Calculations on InSn4Bi in C2/m with DFT-r2SCAN yield an In 5s PDOS at E_F (states/eV/In atom) of 0.12, an In 5p PDOS at E_F (states/eV/In atom) of 0.29, a Sn 5s PDOS at E_F (states/eV/Sn atom) of 0.077, a Sn 5p PDOS at E_F (states/eV/Sn atom) of 0.39, a Bi 6s PDOS at E_F (states/eV/Bi atom) of 0.036 and a Bi 6p PDOS at E_F (states/eV/Bi atom) of 0.55.
With DFT-r2SCAN, we obtain for Bi2 C1 N1 Sc4 in P-3m1 a Sc 3d PDOS at E_F (states/eV/Sc atom) of 0.68, a C 2p PDOS at E_F (states/eV/C atom) of 0.027, a Bi 6s PDOS at E_F (states/eV/Bi atom) of 0.018, a Bi 6p PDOS at E_F (states/eV/Bi atom) of 0.34 and a N 2p PDOS at E_F (states/eV/N atom) of 0.056.